{"formula": "OH-terminated α-cristobalite SiO2(101) with 4.9 single Si-OH groups per nm²", "case": "band of the O-H stretch of OH bonded to La (one mode per cell) at the reacting site before the step La-O-H* + HfCl4 → La-O-HfCl3* + HCl (earlier: LaCp3 binds at O-H and loses Cp as CpH, then H2O replaces the grafted group's Cp with OH, releasing CpH (twice)), 1.6 nm² surface cell", "xc": "PBEsol", "remark": "such values missed their lab check in r2SCAN+rVV10; other bonds also changed, which the equation doesn't show", "harmonic vibrational frequency [1/cm]": 3762}